DFT results

MnPd8Pt2 intermetallic (space group C2/m) by r2SCAN meta-GGA (remark: metallic, and in good metals electrons carry most of the heat) -> K/G 3.03, longitudinal sound velocity vL 4.58 km/s, transverse sound velocity 2.19 km/s, mean sound velocity vm 2.46 km/s, TD 298 K, lower limit of lattice thermal conductivity 0.82 W/mK
Y3IrPt2In3 intermetallic (space group P-62m) by r2SCAN meta-GGA (remark: metallic, and in good metals electrons carry most of the heat) -> K/G 3.44, longitudinal sound velocity vL 3.90 km/s, transverse sound velocity 1.79 km/s, mean sound velocity vm 2.01 km/s, TD 215 K, lower limit of lattice thermal conductivity 0.54 W/mK
Y8ZnAl2 (space group C2/m) by r2SCAN meta-GGA (remark: metallic, and in good metals electrons carry most of the heat) -> K/G 1.96, longitudinal sound velocity vL 4.22 km/s, transverse sound velocity 2.32 km/s, mean sound velocity vm 2.59 km/s, TD 254 K, lower limit of lattice thermal conductivity 0.54 W/mK
Y8CP3S3 (space group R-3m) by r2SCAN meta-GGA (remark: metallic, and in good metals electrons carry most of the heat) -> K/G 1.47, longitudinal sound velocity vL 6.11 km/s, transverse sound velocity 3.65 km/s, mean sound velocity vm 4.04 km/s, TD 424 K, lower limit of lattice thermal conductivity 0.93 W/mK
PdCu5 intermetallic (space group Cmmm) by r2SCAN meta-GGA (remark: metallic, and in good metals electrons carry most of the heat) -> K/G 3.01, longitudinal sound velocity vL 4.98 km/s, transverse sound velocity 2.39 km/s, mean sound velocity vm 2.69 km/s, TD 349 K, lower limit of lattice thermal conductivity 1.0 W/mK
Cs2Al2O(AsO4)2 (space group P-1) by r2SCAN meta-GGA -> K/G 1.68, longitudinal sound velocity vL 3.75 km/s, transverse sound velocity 2.16 km/s, mean sound velocity vm 2.40 km/s, TD 274 K, lower limit of lattice thermal conductivity 0.66 W/mK
NiGaCrO4 (space group P4122) by r²SCAN+U -> K/G 2.39, longitudinal sound velocity vL 7.63 km/s, transverse sound velocity 3.96 km/s, mean sound velocity vm 4.43 km/s, TD 610 K, lower limit of lattice thermal conductivity 1.9 W/mK
CsNO3 (space group Pmmn) by r2SCAN meta-GGA -> K/G 2.01, longitudinal sound velocity vL 3.00 km/s, transverse sound velocity 1.64 km/s, mean sound velocity vm 1.83 km/s, TD 209 K, lower limit of lattice thermal conductivity 0.52 W/mK